r2SCAN predicts that a neutral gadolinium vacancy (V_Gd) in GdKS2 (R-3m, No. 166) (28-atom cell, chemical potentials of the pure elements) (remark: doubtful: the run may have ended in a false, metastable or unconverged electronic or spin state) has a ΔEf of 10.77 eV. r2SCAN gives a neutral palladium vacancy (V_Pd) (site 6 of 7) in ZnPd14As (Amm2, No. 38) (32-atom cell, chemical potentials of the pure elements) a ΔEf of 0.92 eV. HSE06 predicts that a neutral Ga vacancy in SrCo2Ga2 (I4/mmm) (25-atom cell, from the pure elements) (remark: doubtful: it includes the strain energy of another functional's geometry) has a ΔEf of -4.55 eV. PBEsol predicts that neutral palladium on the calcium site (Pd_Ca) in Ni3PdCa2As4 (P-4m2, No. 115) (30-atom cell, chemical potentials of the pure elements) has a ΔEf of 3.55 eV. PBEsol predicts that a neutral platinum vacancy (V_Pt) in PtBaTe (P63/mmc, No. 194) (24-atom cell, chemical potentials of the pure elements) has a ΔEf of 0.08 eV. PET-MAD-S 1.6 (machine-learned potential) gives neutral magnesium on the palladium site (Mg_Pd) (next to 8 Mg and 6 Pd) in Pd4HfMg3 (P4/mmm, No. 123) (32-atom cell, chemical potentials of the pure elements) a ΔEf of 1.52 eV. HSE06 predicts that neutral interstitial lithium (Li_i) in InBa3S4Cl (I4/mcm, No. 140) (36-atom cell, chemical potentials of the pure elements) has a ΔEf of 0.70 eV. rev-vdW-DF2 gives the neutral bismuth self-interstitial (Bi_i) in BiRhMg2O6 (R3, No. 146) (40-atom cell, chemical potentials of the pure elements) (remark: doubtful: it includes the strain energy of another functional's geometry) a ΔEf of 2.94 eV. HSE06 gives a neutral gallium vacancy (V_Ga) in Ga2Pd4YCa (P-6m2, No. 187) (32-atom cell, chemical potentials of the pure elements) (remark: doubtful: it includes the strain energy of another functional's geometry) a ΔEf of 2.26 eV. PBEsol predicts that a neutral scandium vacancy (V_Sc) (site 2 of 3) in InSc5N6 (Pmmm, No. 47) (48-atom cell, chemical potentials of the pure elements) (remark: doubtful) has a ΔEf of 9.56 eV. AM05 predicts that neutral mercury on the barium site (Hg_Ba) in BiHgBaRb (F-43m, No. 216) (32-atom cell, chemical potentials of the pure elements) has a ΔEf of 2.43 eV. optB88-vdW predicts that a neutral tantalum vacancy (V_Ta) (next to 3 S and 3 Se) in MoTaSSe3 (P3m1, No. 156) (48-atom cell, chemical potentials of the pure elements) (remark: doubtful: it includes the strain energy of another functional's geometry) has a ΔEf of 4.07 eV. PBEsol predicts that a neutral titanium vacancy (V_Ti) in SnTi3 (Pm-3n, No. 223) (32-atom simulation cell, Sn-rich chemical potentials) has a ΔEf of 1.31 eV. PET-OMat-S (machine-learned potential) gives a neutral sulfur vacancy (V_S) (site 2 of 3) in AlNaP2S6 (Fdd2, No. 43) (40-atom cell, chemical potentials of the pure elements) a ΔEf of 1.28 eV. PBEsol predicts that neutral interstitial hydrogen (H_i) in Sn3Ir4La2Ge (P-4m2, No. 115) (30-atom cell, chemical potentials of the pure elements) has a ΔEf of -0.23 eV. AM05 predicts that a neutral Co-on-Au antisite in ZrCo4Au (F-43m) (24-atom cell, from the pure elements) (remark: doubtful: it includes the strain energy of another functional's geometry) has a ΔEf of 0.98 eV. HSE06 predicts that a neutral hydrogen vacancy (V_H) (next to 1 S) in Cs2H2SSe (P1, No. 1) (36-atom cell, chemical potentials of the pure elements) has a ΔEf of 1.24 eV. HSE06 predicts that a neutral titanium vacancy (Vac_Ti) (site 1 of 2) in Mo5VTi2N4 (Pmm2, No. 25) (24-atom cell, chemical potentials of the pure elements) (remark: doubtful: it includes the strain energy of another functional's geometry) has a ΔEf of 3.86 eV. LDA predicts that a neutral zinc vacancy (V_Zn) (site 1 of 3) in ZnHgSTe (P3m1, No. 156) (36-atom cell, chemical potentials of the pure elements) (remark: doubtful: it includes the strain energy of another functional's geometry) has a ΔEf of 2.32 eV. r2SCAN gives a neutral Mg vacancy in MgMnO2 (C2/m) (32-atom cell, from the pure elements) (remark: doubtful) a ΔEf of 3.47 eV. PBEsol gives the neutral indium self-interstitial (In_i) in In6La5Sr (Immm, No. 71) (24-atom cell, chemical potentials of the pure elements) a ΔEf of 1.23 eV. LDA gives a neutral N interstitial in BaSrRhGe (R3m) (28-atom cell, from the pure elements) (remark: doubtful: it includes the strain energy of another functional's geometry) a ΔEf of 0.44 eV. PBEsol gives neutral interstitial lithium (Li_i) in TiP2S6 (R3, No. 146) (36-atom cell, chemical potentials of the pure elements) (remark: doubtful: it includes the strain energy of another functional's geometry) a ΔEf of -2.07 eV. r2SCAN predicts that a neutral Pt-on-La antisite (next to 2 Pt and 2 Ru) in La8Ru3Pt2 (P-1) (26-atom cell, from the pure elements) has a ΔEf of 0.64 eV.